Simulation summary

Calculations on gas-phase negative ion formation via e⁻ + CuHF → CuF⁻ + H with B2GP-PLYP-D3(BJ)//ωB97X-D3(BJ) (remark: not checked against measurements) yield a thermodynamic threshold (T = 0 K) of 0.05 eV.
With DD-r²SCAN, we obtain for Cl on O's site in alpha-Al2O3 [R-3c] (in its lowest form at each charge) (remark: not checked against measurements) a relaxation volume (charge state +1, electron reservoir at the VBM) of 11.4 Å³, a relaxation volume ΔV_rel of the +1 charge state, Fermi energy at the conduction band edge of 19.4 Å³, a dΔE_f/dε for (001) in-plane biaxial strain (positive in tension), q = +1, ε_F = 0 at the VBM of -213 meV/%, a dE_f/dε for uniaxial stress ∥ [100] (ε > 0 in tension, q = +1, E_F = E_VBM, min. over orientations) of -93 meV/% and an upper limit over orientations of the formation energy vs. tensile strain slope, uniaxial stress along [100], charge +1, Fermi energy at the valence band edge of -66 meV/%.
With HSE06 ΔSCF on r²SCAN+rVV10 geometries, we obtain for a surface O atom (bonded to Si, and to Mo of the adsorbate; accepting an H bond from O; 0.6 Å below the adsorbate-free surface's top heavy atom) beside the adsorbed product of the step O-H* + O-Mo(NtBu)2(NMe2)* → (O)2Mo(NtBu)2* + HNMe2 (earlier: Mo(NtBu)2(NMe2)2 binds at O-H and loses NMe2 as HNMe2) on amorphous SiO₂ with 4.1 OH groups/nm² (adsorbate coverage of 0.69 per nm²) (remark: its lab check passed, but had no case like this; one small patch, and a learned potential made the glass; the surface is metastable, as it has a lower form; the product may have lower forms) a binding energy E_b of the oxygen 1s level with respect to the vacuum level of the surface without adsorbates (calibrated to one measured line) of 537.25 eV and a ΔBE(O 1s) vs. the substrate peak of -0.92 eV.
Calculations on a surface Ir atom (bonded to 9 Ir, and to Co of the adsorbate; 0.1 Å above the adsorbate-free surface's top heavy atom) beside intact adsorbed CoCp2 on clean (111) surface of iridium (adsorbate coverage of 0.98 per nm²) with PBEsol ΔSCF on r²SCAN+rVV10 geometries (remark: its lab check passed, but had no case like this; partly dissociated, with a bond stretched by over 18%) yield a binding energy of the Ir 4f7/2 photoemission line (zero at the Fermi level, calibrated using one measured line) of 60.38 eV and a ΔBE(Ir 4f7/2) vs. the substrate peak of -0.42 eV.
With PBEsol ΔSCF on r²SCAN geometries, we obtain for the B(Si)-F(C) associate in 4H-SiC [P6₃mc] (4H polytype, charge 0, on the C site with 4 Si at 1.89 Å and the Si site with 4 C at 1.89 to 1.90 Å, atom: F with 1 Si at 1.64 Å, part of the defect) (remark: such values missed their lab check, which had only other elements) a F 1s core-level binding energy shift relative to substitutional F on the C site in charge state +1 of -1.66 eV.
Calculations on the Zn(Zr) defect in monoclinic ZrO₂ [P2₁/c] (charge -2, atom: O with 2 Zr at 1.99 to 2.01 Å and 1 Zn at 2.20 Å, 2.2 Å from the defect) with PBEsol ΔSCF on r²SCAN geometries (remark: such values missed their lab check) yield an O 1s BE shift referenced to the same crystallographic site in the pristine host of -0.74 eV and an O 1s core-level binding energy shift relative to the average over O sites in the perfect crystal of -0.97 eV.
Calculations on a Ga atom (bonded to 4 O; 3.84 Å from the defect) at an O vacancy holding two H (charge +2; as one H on metal and a hydroxyl; the missing O was bonded to 1 In, 1 Ga and 1 Zn; nearest metals Ga at 1.8 Å, Zn at 2.1 Å, In at 2.1 Å, Ga at 3.0 Å and Zn at 3.6 Å) in amorphous In-Ga-Zn-O (In:Ga:Zn = 2:1:1) with LAK on r²SCAN geometries (remark: such values missed their lab check; a learned potential made the glass; includes a lasting rearrangement of the glass; the sign means little, as η is near 1) yield a gallium-71 quadrupolar coupling C_Q of -9.2 MHz.
Calculations on the reaction Ru(Cp)* → Ru(cyclo[CCHCHCHCH])* + H* on Ru(0001) precovered with 3.9 CN per nm² (1.02 nm² cell) with rev-vdW-DF2 (remark: this method missed its lab check on clean surfaces' barriers; it binds differently on the clean surface) yield a ΔE_TS relative to the clean surface (gas-phase reference for both) of -0.35 eV.
With PBEsol + Boltzmann transport with a constant mean free path, we obtain for NiPdAs [P6̄2m] (after r2SCAN structural relaxation) (remark: the same calculation in r2SCAN missed its lab check) an ordinary low-field Hall coefficient R_H for B ∥ a at 295 K (negative for electrons) of 0.824 ×10⁻¹⁰ m³/C, a low-field ordinary R_H (295 K, H ∥ c) of 0.070 ×10⁻¹⁰ m³/C and a direction-averaged ordinary low-field Hall coefficient R_H at 295 K (negative for electrons) of 0.573 ×10⁻¹⁰ m³/C.
With LAK on r²SCAN geometries, we obtain for a Ga atom (neighbours O at 1.82, 1.85 and 1.86 Å; H at 1.65 Å; nearest metal Ga at 2.98 Å; 1.65 Å from the defect) at an O vacancy holding one H (charge +1; as H on metal; the missing O was bonded to 1 In and 2 Ga; nearest metals Ga at 1.8 Å, In at 1.9 Å, Ga at 2.2 Å, Ga at 3.6 Å and Ga at 3.7 Å) in amorphous In-Ga-Zn-O (In:Ga:Zn = 1:2:1) (remark: such values missed their lab check; a learned potential made the glass; includes a lasting rearrangement of the glass) a gallium-71 quadrupolar coupling C_Q of -17.4 MHz and a quadrupolar asymmetry parameter η_Q of 0.73.
With harmonic transition-state theory on rev-vdW-DF2, we obtain for the reaction BO* → B* + O* on Mo(111) (remark: this method missed its lab check on barriers) a log10 k_fwd (s⁻¹) at 200 °C of 3.4, a log10 k_fwd (s⁻¹) at 300 °C of 5.0, a log10 k_fwd (s⁻¹) at 400 °C of 6.1 and a 300 °C reverse rate constant per site at unit coverages, log10(k/s⁻¹) of 7.5.
Calculations on the gas-phase dissociative electron attachment e⁻ + GeCpMe3 → GeCpMe2 + CH3⁻ with r²SCAN-D4//ωB97X-D3(BJ) (remark: not checked against measurements) yield a thermodynamic threshold (T = 0 K) of 3.24 eV.